Calculations on a short-circuited TiN(111)/GaN(0001)/TiN(111) capacitor with a wurtzite film and N-terminated electrodes (film thickness 8 cation planes, misfit strain taken up by rock-salt TiN, sharp interfaces, no domain walls, P directed away from the interface at plane 1) with r2SCAN+rVV10 (remark: not checked against measurements; the electrode is strained by up to 6.6%; an electrode reconstructed) yield a layer-projected DOS at the Fermi energy, cation layer 1 of 0.0050 per eV per cation, a layer-projected DOS at the Fermi energy, cation layer 2 of 0.00039 per eV per cation, a layer-projected DOS at the Fermi energy, cation layer 3 of 3.5e-05 per eV per cation, a layer-projected DOS at the Fermi energy, cation layer 4 of 9.4e-06 per eV per cation, a layer-projected DOS at the Fermi energy, cation layer 5 of 2.5e-05 per eV per cation and a layer-projected DOS at the Fermi energy, cation layer 6 of 0.00010 per eV per cation. Calculations on a shorted capacitor of polar (Pca21) ZrO2 (001) between Zr(0001) electrodes (8 cation planes thick, hcp Zr strained to fit the film, abrupt single-domain model, polarization counted from cubic fluorite, planes counted from the interface that the polarization points away from) with r2SCAN+rVV10 (remark: not checked against measurements; the electrode is strained by up to 6.2%; an electrode reconstructed) yield a layer-projected DOS at the Fermi energy, cation layer 1 of 0.18 per eV per cation, a layer-projected DOS at the Fermi energy, cation layer 2 of 0.011 per eV per cation, a layer-projected DOS at the Fermi energy, cation layer 3 of 0.0013 per eV per cation, a layer-projected DOS at the Fermi energy, cation layer 4 of 0.00040 per eV per cation, a layer-projected DOS at the Fermi energy, cation layer 5 of 0.0012 per eV per cation and a layer-projected DOS at the Fermi energy, cation layer 6 of 0.017 per eV per cation. With r2SCAN+rVV10, we obtain for an orthorhombic (Pca2_1) Hf0.5Zr0.5O2(111) ferroelectric capacitor with Ru(0001) electrodes at zero bias (6 cation planes thick, ordered alloy, hcp Ru strained to fit the film, abrupt single-domain model, polarization counted from cubic fluorite, with Al in place of all the outermost cations and 1/2 O removed for each outermost cation at its top interface, polarized toward the top interface, planes counted from the interface that the polarization points away from) (remark: not checked against measurements) a layer-projected DOS at the Fermi energy, cation layer 1 of 0.083 per eV per cation, a layer-projected DOS at the Fermi energy, cation layer 2 of 0.0049 per eV per cation, a layer-projected DOS at the Fermi energy, cation layer 3 of 0.00026 per eV per cation, a layer-projected DOS at the Fermi energy, cation layer 4 of 0.00033 per eV per cation, a layer-projected DOS at the Fermi energy, cation layer 5 of 0.0096 per eV per cation and a layer-projected DOS at the Fermi energy, cation layer 6 of 0.021 per eV per cation. Calculations on a tetragonal PbTiO3(001) film (space group P4mm) between two short-circuited RuO2-terminated SrRuO3(001) electrodes (13 cation planes thick, ending in PbO, cubic perovskite SrRuO3 strained to fit the film, abrupt single-domain model, planes counted from the interface that the polarization points away from) with r2SCAN+rVV10 (remark: not checked against measurements) yield a layer-projected DOS at the Fermi energy, cation layer 1 of 0.036 per eV per cation, a layer-projected DOS at the Fermi energy, cation layer 2 of 0.013 per eV per cation, a layer-projected DOS at the Fermi energy, cation layer 3 of 0.0015 per eV per cation, a layer-projected DOS at the Fermi energy, cation layer 4 of 0.00045 per eV per cation, a layer-projected DOS at the Fermi energy, cation layer 5 of 3.4e-05 per eV per cation and a layer-projected DOS at the Fermi energy, cation layer 6 of 1.6e-05 per eV per cation. With r2SCAN+rVV10, we obtain for a shorted FeCAP made of (001)-oriented Pca21 Hf0.5Zr0.5O2 and (111)-oriented, titanium-terminated TiN electrodes (8 cation planes thick, ordered alloy, rock-salt TiN strained to fit the film, abrupt single-domain model, polarization counted from cubic fluorite, polarized from bottom to top, with one O vacancy between cation planes 4 and 5 from the bottom, on a site that is fourfold in the bulk, one per 79 Å², neutral cell, planes counted from the interface that the polarization points away from) (remark: not checked against measurements; the film became distorted at an interface) a layer-projected DOS at the Fermi energy, cation layer 1 of 0.23 per eV per cation, a layer-projected DOS at the Fermi energy, cation layer 2 of 0.014 per eV per cation, a layer-projected DOS at the Fermi energy, cation layer 3 of 0.0019 per eV per cation, a layer-projected DOS at the Fermi energy, cation layer 4 of 0.00048 per eV per cation, a layer-projected DOS at the Fermi energy, cation layer 5 of 0.0016 per eV per cation and a layer-projected DOS at the Fermi energy, cation layer 6 of 0.017 per eV per cation. Calculations on a shorted MIM capacitor with a wurtzite Al0.67Sc0.33N(0001) dielectric and Al(001) electrodes (single-domain ordered alloy film of 8 cation planes, less abundant cation in zigzag chains, atomically sharp contacts to fcc aluminum strained to the film, first plane at the interface P points away from) with r2SCAN+rVV10 (remark: not checked against measurements; an electrode reconstructed) yield a layer-projected DOS at the Fermi energy, cation layer 1 of 0.025 per eV per cation, a layer-projected DOS at the Fermi energy, cation layer 2 of 0.0037 per eV per cation, a layer-projected DOS at the Fermi energy, cation layer 3 of 0.00069 per eV per cation, a layer-projected DOS at the Fermi energy, cation layer 4 of 0.00011 per eV per cation, a layer-projected DOS at the Fermi energy, cation layer 5 of 0.00014 per eV per cation and a layer-projected DOS at the Fermi energy, cation layer 6 of 0.00074 per eV per cation. Calculations on a short-circuited TaC(111)/Al0.75Sc0.25N(0001)/TaC(111) capacitor with a wurtzite film and Ta-terminated electrodes (TaC in the rock-salt structure constrained to the film's in-plane cell, ordered alloy 8 cationic layers thick with minority cations along zigzag chains, one domain, sharp interfaces, polarization directed away from the electrode next to the first layer) with r2SCAN+rVV10 (remark: not checked against measurements) yield a layer-projected DOS at the Fermi energy, cation layer 1 of 0.069 per eV per cation, a layer-projected DOS at the Fermi energy, cation layer 2 of 0.0050 per eV per cation, a layer-projected DOS at the Fermi energy, cation layer 3 of 0.00073 per eV per cation, a layer-projected DOS at the Fermi energy, cation layer 4 of 9.3e-05 per eV per cation, a layer-projected DOS at the Fermi energy, cation layer 5 of 0.00012 per eV per cation and a layer-projected DOS at the Fermi energy, cation layer 6 of 0.00077 per eV per cation. Calculations on a shorted MIM capacitor with a wurtzite Al0.67Sc0.33N(0001) dielectric and Pt(111) electrodes (8 cation planes thick, ordered alloy with zigzag chains of the rarer cation, fcc Pt strained to fit the film, abrupt single-domain model, with 1/3 H added for each outermost cation at its top interface, polarized toward the top interface, planes counted from the interface that the polarization points away from) with r2SCAN+rVV10 (remark: not checked against measurements) yield a layer-projected DOS at the Fermi energy, cation layer 1 of 0.021 per eV per cation, a layer-projected DOS at the Fermi energy, cation layer 2 of 0.0027 per eV per cation, a layer-projected DOS at the Fermi energy, cation layer 3 of 0.00032 per eV per cation, a layer-projected DOS at the Fermi energy, cation layer 4 of 7.7e-05 per eV per cation, a layer-projected DOS at the Fermi energy, cation layer 5 of 0.00021 per eV per cation and a layer-projected DOS at the Fermi energy, cation layer 6 of 0.00065 per eV per cation.